DFT results

Q: What does DFT-r2SCAN give for the bcc W Σ3 (111)[1-10] symmetric tilt GB with Ti at the boundary (on W sites, solute coverage 1.44 atoms/nm²) (remark: the solute's site lies off the boundary plane)?
A: The minimum Ti-W internuclear distance is 2.90 Å, the Q$_{Bader}$ of solute Ti is 1.37 e and the extra boundary-normal displacement of the grains compared with the clean boundary (positive = expansion) is 0.02 Å.